crystal & symmetry & functional & remark & result \\
\hline
La2FeAlO6 & I4/m & r²SCAN & not the ground state & formation energy per atom -3.18 eV/atom \\
orthorhombic ordered Cs2.5Na0.5H2F & #65 & SevenNet-l3i5 (machine-learned potential) & - & K_0 11 GPa \\